According to MS0, tetragonal Ti$_{2}$Au$_{2}$AlTl [P$\bar{4}$m2] has an energy relative to the composition-weighted average of TiAuAl and TiAuTl in their F$\bar{4}$3m forms of -6.505 meV/atom.